DFT results

- HF-mediated Ge–Si bond scission in the SiGe model cluster GeH2(SiH3)-SiH3 in water, adduct-free direct pathway, 1 M etchant, 3 added explicit waters: ωB97M-V/SMD//B3LYP-D4 (remark: this method missed its lab check; the change with temperature is unreliable; ωB97M-V's barriers for Ge and SiGe are far above those from measured etch rates) Gibbs free energy barrier at 80 °C (largest rise from the reactants or any preceding minimum) 181.6 kJ mol⁻¹, log10 of the per-bond transition state theory rate in s⁻¹ at 80 °C in 1 M etchant -14.0
- the aqueous cleavage of the Si-N bond of Si(OSiH3)3-NHSiH3 (a cluster model of silicon oxynitride) by F⁻, 3 further explicit waters, etchant at 1 mol/L, associative path: ωB97M-V/SMD//B3LYP-D4 (remark: this method missed its lab check; the change with temperature is unreliable; ωB97M-V's Si-N barriers are far below those from measured etch rates) Gibbs free energy barrier at 80 °C (largest rise from the reactants or any preceding minimum) 97.9 kJ mol⁻¹, log10 of the per-bond transition state theory rate in s⁻¹ at 80 °C in 1 M etchant -1.6
- HBr-mediated In–As bond scission in the InAs model cluster InCl2(H2O)-AsH2 in water, 3 extra explicit H2O, [preassociated etchant] = 1 M, via initial coordination of the entering group to the metal: ωB97M-V/SMD//B3LYP-D4 (remark: this method missed its lab check; the change with temperature is unreliable; the metal has fewer neighbors than in many solids, so may react far more easily than its film; the metal may hold too few waters; ωB97M-V's barriers on metals are below measured ones) Gibbs free energy barrier at 80 °C (largest rise from the reactants or any preceding minimum) 51.1 kJ mol⁻¹, log10(k_Eyring/s⁻¹) per bond at 80 °C with 1 mol/L pre-associated etchant 5.3
- the aqueous cleavage of the Si-O bond of Si(OSiH3)2F-OSiH3 (a cluster model of SiO2) by water, 3 further explicit waters, in pure water, associative path: ωB97M-V/SMD//B3LYP-D4 (remark: this method missed its lab check; the change with temperature is unreliable) Gibbs free energy barrier at 80 °C (largest rise from the reactants or any preceding minimum) 75.1 kJ mol⁻¹, common logarithm of the transition-state theory (TST) rate per bond per second in pure water at 80 °C 1.8, Gibbs free energy barrier at 160 °C (largest rise from the reactants or any preceding minimum) 91.3 kJ mol⁻¹, common logarithm of the transition-state theory (TST) rate per bond per second in pure water at 160 °C 2.0
- aqueous cleavage of the Si-Si bond of SiH3-SiH3 (a cluster model of silicon) by OH⁻ with N(CH3)4⁺, 3 extra explicit H2O, [preassociated etchant] = 1 M, associative mechanism: ωB97M-V/SMD//B3LYP-D4 (remark: this method missed its lab check; the change with temperature is unreliable) Gibbs free energy barrier at 80 °C (largest rise from the reactants or any preceding minimum) 51.8 kJ mol⁻¹, log10(k_Eyring/s⁻¹) per bond at 80 °C with 1 mol/L pre-associated etchant 5.2
- the aqueous cleavage of the Si-H bond of Si(GeH3)F2-H (a cluster model of SiGe) by HF2⁻, 3 further explicit waters, etchant at 1 mol/L, associative path: ωB97M-V/SMD//B3LYP-D4 (remark: this method missed its lab check; the change with temperature is unreliable) Gibbs free energy barrier at 80 °C (largest rise from the reactants or any preceding minimum) 36.6 kJ mol⁻¹, log10 of the per-bond transition state theory rate in s⁻¹ at 80 °C in 1 M etchant 7.5
- aqueous cleavage of the Si-N bond of Si(OSi(OH)3)(OH)2-NHSiH3 (a cluster model of nitride with silica on it) by HF with H3O⁺, 3 extra explicit H2O, [preassociated etchant] = 1 M, associative mechanism: ωB97M-V/SMD//B3LYP-D4 (remark: this method missed its lab check; the change with temperature is unreliable; ωB97M-V's Si-N barriers are far below those from measured etch rates) Gibbs free energy barrier at 80 °C (largest rise from the reactants or any preceding minimum) 39.5 kJ mol⁻¹, log10(k_Eyring/s⁻¹) per bond at 80 °C with 1 mol/L pre-associated etchant 7.0
- the aqueous cleavage of the Si-O bond of Si(OSiH3)(OH)2-OH (a cluster model of SiO2) by H3PO4, 3 further explicit waters, etchant at 1 mol/L, associative path: ωB97M-V/SMD//B3LYP-D4 (remark: this method missed its lab check; the change with temperature is unreliable) Gibbs free energy barrier at 80 °C (largest rise from the reactants or any preceding minimum) 65.5 kJ mol⁻¹, log10 of the per-bond transition state theory rate in s⁻¹ at 80 °C in 1 M etchant 3.2, Gibbs free energy barrier at 160 °C (largest rise from the reactants or any preceding minimum) 81.9 kJ mol⁻¹, log10 of the per-bond transition state theory rate in s⁻¹ at 160 °C in 1 M etchant 3.1
- the aqueous cleavage of the Si-O bond of Si(OH)3-OSi(OH)F2 (a cluster model of SiO2) by water, 3 further explicit waters, in pure water, associative path: ωB97M-V/SMD//B3LYP-D4 (remark: this method missed its lab check; the change with temperature is unreliable) Gibbs free energy barrier at 80 °C (largest rise from the reactants or any preceding minimum) 79.5 kJ mol⁻¹, common logarithm of the transition-state theory (TST) rate per bond per second in pure water at 80 °C 1.1, Gibbs free energy barrier at 160 °C (largest rise from the reactants or any preceding minimum) 96.6 kJ mol⁻¹, common logarithm of the transition-state theory (TST) rate per bond per second in pure water at 160 °C 1.3
- wet-etch step in which aqueous H2F3⁻ breaks the Si-O bond of the SiO2 cluster model Si(OSiH3)(OH)2-OSiH3, extra explicit waters: 3, etchant: 1 M, mechanism: associative: ωB97M-V/SMD//B3LYP-D4 (remark: this method missed its lab check; the change with temperature is unreliable) Gibbs free energy barrier at 80 °C (largest rise from the reactants or any preceding minimum) 60.6 kJ mol⁻¹, log10 of the per-bond transition state theory rate in s⁻¹ at 80 °C in 1 M etchant 3.9
- wet-etch step in which aqueous H2PO4⁻ breaks the Sn-O bond of the SnO2 cluster model Sn(OH)3-OSn(OH)3, pathway with the entering group first bound to the metal, at 1 M etchant with 3 more explicit waters: ωB97M-V/SMD//B3LYP-D4 (remark: this method missed its lab check; the change with temperature is unreliable; the metal has fewer neighbors than in many solids, so may react far more easily than its film; the metal may hold too few waters; ωB97M-V's barriers on metals are below measured ones; forms with a further bridge, which can be much lower, were left out) Gibbs free energy barrier at 80 °C (largest rise from the reactants or any preceding minimum) 41.9 kJ mol⁻¹, log10 of the per-bond transition state theory rate in s⁻¹ at 80 °C in 1 M etchant 6.7, Gibbs free energy barrier at 160 °C (largest rise from the reactants or any preceding minimum) 44.0 kJ mol⁻¹, log10 of the per-bond transition state theory rate in s⁻¹ at 160 °C in 1 M etchant 7.7
- the aqueous cleavage of the Si-O bond of Si(OSiH3)(OH)2-OSiH3 (a cluster model of SiO2) by F⁻ with NH4⁺, 3 further explicit waters, etchant at 1 mol/L, its parts already together, associative path: ωB97M-V/SMD//B3LYP-D4 (remark: this method missed its lab check; the change with temperature is unreliable) Gibbs free energy barrier at 80 °C (largest rise from the reactants or any preceding minimum) 76.7 kJ mol⁻¹, log10(k_Eyring/s⁻¹) per bond at 80 °C with 1 mol/L pre-associated etchant 1.5
- the aqueous cleavage of the Si-N bond of Si(OH)3-NHBH2 (a cluster model of SiBN) by water, 3 further explicit waters, in pure water, associative path: ωB97M-V/SMD//B3LYP-D4 (remark: this method missed its lab check; the change with temperature is unreliable; ωB97M-V's Si-N barriers are far below those from measured etch rates) Gibbs free energy barrier at 80 °C (largest rise from the reactants or any preceding minimum) 122.0 kJ mol⁻¹, common logarithm of the transition-state theory (TST) rate per bond per second in pure water at 80 °C -5.2, Gibbs free energy barrier at 160 °C (largest rise from the reactants or any preceding minimum) 136.9 kJ mol⁻¹, common logarithm of the transition-state theory (TST) rate per bond per second in pure water at 160 °C -3.5
- aqueous cleavage of the Si-O bond of Si(CH3)3-OSi(OH)3 (a cluster model of a silylated oxide or low-k film) by water (helped by NH3), adduct-free direct pathway, 1 M etchant, 3 added explicit waters: ωB97M-V/SMD//B3LYP-D4 (remark: this method missed its lab check; the change with temperature is unreliable) Gibbs free energy barrier at 80 °C (largest rise from the reactants or any preceding minimum) 101.3 kJ mol⁻¹, log10 of the per-bond transition state theory rate in s⁻¹ at 80 °C in 1 M etchant -2.1
- rupture of the Sn–O linkage of Sn(OH)3–OSi(OH)3 (a molecular model of tin silicate) on reaction with HF in water, pathway with the entering group first bound to the metal, at 1 M etchant with 3 more explicit waters: ωB97M-V/SMD//B3LYP-D4 (remark: this method missed its lab check; the change with temperature is unreliable; the metal has fewer neighbors than in many solids, so may react far more easily than its film; the metal may hold too few waters; ωB97M-V's barriers on metals are below measured ones; forms with a further bridge, which can be much lower, were left out) ΔG‡ at 80 °C (maximum rise in G from the reactants or any prior on- or off-path minimum) 48.8 kJ mol⁻¹, log10 of the per-bond transition state theory rate in s⁻¹ at 80 °C in 1 M etchant 5.6
- the aqueous oxidation of the Ga-Sb bond of Ga(OH)2(H2O)-SbH2 (a cluster model of GaSb) by H2O2, 3 further explicit waters, etchant at 1 mol/L, multistep oxidation: ωB97M-V/SMD//B3LYP-D4 (remark: this method missed its lab check; the change with temperature is unreliable; B3LYP-D4 and ωB97M-V disagree, so the saddle may be misplaced; probably too high, as this functional overestimates saddles with a long O-O bond; the metal has fewer neighbors than in many solids, so may react far more easily than its film; the metal may hold too few waters; ωB97M-V's barriers on metals are below measured ones) Gibbs free energy barrier at 80 °C (largest rise from the reactants or any preceding minimum) 120.5 kJ mol⁻¹, log10 of the per-bond transition state theory rate in s⁻¹ at 80 °C in 1 M etchant -5.0